At the HSE level, SrCaMnSeO6 (space group #82) (remark: not the ground state; doubtful: the cell and its end members may not have kept one structure) shows an energy relative to the composition-weighted average of Sr2MnSeO6 and Ca2MnSeO6 in their I4/m forms of 7.737 meV per atom.